We ran r2SCAN+rVV10 on wurtzite AlN doped with 16.7% Lu on the cation sites ((0001) film, εxx = εyy = +1%, single SQS cell (Al₄₀Lu₈N₄₈)) and found that its mass density ρ is 4.796 g/cm^3, its effective polar optical phonon frequency in the plane normal to c is 612 cm^-1 and its effective polar phonon frequency (∥ c) is 528 cm^-1. We ran ωB97X-D3(BJ) on the protolytic elimination of HF from WOF₄ + HI to form WOF₃I in the gas phase and found that its first reactant's reacting W–F bond length is 1.85 Å, its Mayer bond index for the W-F bond that reacts in the first reactant is 1.02, its q_Hirshfeld(W) in the first reactant is 1.01 e, its length of the reacting H–I bond in the second reactant is 1.61 Å and its BO_Mayer(H–I) of the reacting bond in reactant 2 is 0.99. When an O atom (bonded to 4 Zn; 3.47 Å from the defect) at an O vacancy (charge 0; the missing O was bonded to 4 Zn; nearest metals Zn at 1.5 Å, Zn at 1.8 Å, Zn at 1.9 Å, Zn at 3.2 Å and Zn at 3.3 Å) in amorphous In-Ga-Zn oxide (In:Ga:Zn = 1:1:4) is calculated with r²SCAN (remark: not checked against measurements; a learned potential made the glass; with the core hole its sign may differ), the O 1s binding energy shift without final-state effects, relative to the O average in the defect-free film is 0.04 eV and the initial-state ΔBE(O 1s) vs. the same atom without the defect is -0.06 eV. We ran RPBE on rescaled r2SCAN geometries (VASP) on P_Ag at the (111) intrinsic stacking fault in cubic Ag (silver) [Fm3̄m] (vs. its position in the bulk host) (remark: not checked against measurements) and found that its relative energy of the site with local hexagonal stacking at a distance of 1.2 Å from the middle of the fault is -0.022 eV and its segregation energy in a cubic-stacked layer 3.6 Å from the fault centre is -0.007 eV.